First-principles data

HSE06 gives Hf2Si2SeS (space group P4mm, No. 99) (+1.5% [001] uniaxial strain, lateral dimensions fixed) a calculated electronic band gap of 0.0 eV.

B3LYP predicts that yttrium orthoaluminate (space group R32, No. 155) has a calculated electronic band gap of 6.2 eV.

HSE06 gives CeOTe (space group P3m1, No. 156) a calculated electronic band gap of 0.0 eV.

Experiment gives TiO2 (P42/mnm) a band gap of 3.1 eV (rutile). GW (G0W0@PBE) gives rutile (titania) a calculated electronic band gap of 3.1 eV.

PBE predicts that ordered NiSe0.5S0.5 (space group P-6m2, No. 187) (+3.6% shear, axes [1-100] and [0001]) has a calculated electronic band gap of 0.0 eV.

PBEsol gives Au3Ag2In2Sn3 (space group Pm) (at 3 GPa) a calculated electronic band gap of 0.0 eV.

vdW-DF predicts that Sc3GaO6 (space group R3) (+3% biaxial strain in the (11-20) plane) has a calculated electronic band gap of 4.0 eV.

LDA gives GeSSe (space group P-3m1, No. 164) ((0001)-plane biaxial strain: +1.5%) a calculated electronic band gap of 0.0 eV.

PBE+D3 gives CdZnSnO4 (space group Pmc2_1, No. 26) a calculated electronic band gap of 0.6 eV.

WC predicts that Mn4Zn3Pd (space group Im-3m, No. 229) has a calculated electronic band gap of 0.0 eV.

PBEsol gives Li2HfTa (space group Pmm2, No. 25) a calculated electronic band gap of 0.0 eV.

GW (G0W0@PBE) predicts that cubic perovskite KSnI3 (space group Pm-3m) (on the lattice of RbSnI3) has a calculated electronic band gap of 0.9 eV.